DFT results

crystal	space group	method	formation energy from the elements [eV/atom]
orthorhombic W2AgNi	Pmmm, #47	PBEsol	0.44